{"compound": "Ga3O3(AsO4)", "space_group": "R3m", "method": "r²SCAN", "electrons per atom (filled shells, As 4p)": 1.2, "band centre from the valence band top (filled shells, As 4p) [eV]": -4.92, "electrons per atom (filled shells, O 2p)": 4.9, "band centre from the valence band top (filled shells, O 2p) [eV]": -2.29}
{"compound": "YNi2Si2", "space_group": "I4/mmm", "method": "r²SCAN", "electrons per atom (filled shells, Y 4d)": 2.2, "band centre from the Fermi level (filled shells, Y 4d) [eV]": -2.90, "electrons per atom (filled shells, Ni 3d)": 8.9, "band centre from the Fermi level (filled shells, Ni 3d) [eV]": -2.36, "electrons per atom (filled shells, Si 3p)": 3.1, "band centre from the Fermi level (filled shells, Si 3p) [eV]": -3.68}
{"compound": "Y2AuSb4", "space_group": "P-4m2", "method": "r2SCAN+rVV10", "electrons per atom (filled shells, Y 4d)": 2.2, "band centre from the Fermi level (filled shells, Y 4d) [eV]": -2.60, "electrons per atom (filled shells, Au 5d)": 9.6, "band centre from the Fermi level (filled shells, Au 5d) [eV]": -5.31, "electrons per atom (filled shells, Sb 5s)": 1.6, "band centre from the Fermi level (filled shells, Sb 5s) [eV]": -9.32}
{"compound": "SrAuZn2Si", "space_group": "I4mm", "method": "r²SCAN", "electrons per atom (filled shells, Au 5d)": 9.8, "band centre from the Fermi level (filled shells, Au 5d) [eV]": -5.01, "electrons per atom (filled shells, Zn 3d)": 10, "band centre from the Fermi level (filled shells, Zn 3d) [eV]": -7.51, "electrons per atom (filled shells, Si 3p)": 4.0, "band centre from the Fermi level (filled shells, Si 3p) [eV]": -2.81}
{"compound": "La2ZnVO6", "space_group": "P21/c", "method": "r2SCAN+U", "electrons per atom (filled shells, La 5d)": 1.1, "band centre from the valence band top (filled shells, La 5d) [eV]": -3.99, "electrons per atom (filled shells, La 4f)": 0.2, "band centre from the valence band top (filled shells, La 4f) [eV]": -2.98, "electrons per atom (filled shells, Zn 3d)": 9.9, "band centre from the valence band top (filled shells, Zn 3d) [eV]": -5.59}
{"compound": "Pt2Zn11", "space_group": "I-43m", "method": "r²SCAN", "electrons per atom (filled shells, Pt 5d)": 9.4, "band centre from the Fermi level (filled shells, Pt 5d) [eV]": -4.35, "electrons per atom (filled shells, Zn 3d)": 10, "band centre from the Fermi level (filled shells, Zn 3d) [eV]": -8.17}
{"compound": "vanadium dioxide", "space_group": "P21/c", "method": "r2SCAN+U", "electrons per atom (filled shells, V 3d)": 2.9, "band centre from the valence band top (filled shells, V 3d) [eV]": -4.02, "electrons per atom (filled shells, O 2p)": 4.9, "band centre from the valence band top (filled shells, O 2p) [eV]": -4.43}
{"compound": "Pt2AlSn", "space_group": "P21/m", "method": "r²SCAN", "electrons per atom (filled shells, Sn 5p)": 2.5, "band centre from the Fermi level (filled shells, Sn 5p) [eV]": -3.89}
{"compound": "Ba3Gd(BO3)3", "space_group": "R-3", "method": "r²SCAN", "electrons per atom (filled shells, Ba 5p)": 5.9, "band centre from the valence band top (filled shells, Ba 5p) [eV]": -10.62, "electrons per atom (filled shells, Gd 5d)": 1.2, "band centre from the valence band top (filled shells, Gd 5d) [eV]": -3.26, "electrons per atom (filled shells, Gd 4f)": 7.1, "band centre from the valence band top (filled shells, Gd 4f) [eV]": -2.42}
{"compound": "ScCu2Al2", "space_group": "I4/mmm", "method": "r²SCAN", "electrons per atom (filled shells, Sc 3d)": 1.8, "band centre from the Fermi level (filled shells, Sc 3d) [eV]": -1.68, "electrons per atom (filled shells, Cu 3d)": 9.7, "band centre from the Fermi level (filled shells, Cu 3d) [eV]": -3.65, "electrons per atom (filled shells, Al 3p)": 2.6, "band centre from the Fermi level (filled shells, Al 3p) [eV]": -3.38}
{"compound": "BaIr2Ga2", "space_group": "I4/mmm", "method": "r²SCAN", "electrons per atom (filled shells, Ga 4p)": 2.3, "band centre from the Fermi level (filled shells, Ga 4p) [eV]": -3.02}
{"compound": "Co(H2SeO3)2Cl2·2H2O", "space_group": "P21/c", "method": "r2SCAN+U+rVV10", "electrons per atom (filled shells, Co 3d)": 7.2, "band centre from the valence band top (filled shells, Co 3d) [eV]": -2.19, "electrons per atom (filled shells, H 1s)": 0.3, "band centre from the valence band top (filled shells, H 1s) [eV]": -7.29, "electrons per atom (filled shells, Se 4p)": 2.1, "band centre from the valence band top (filled shells, Se 4p) [eV]": -5.71}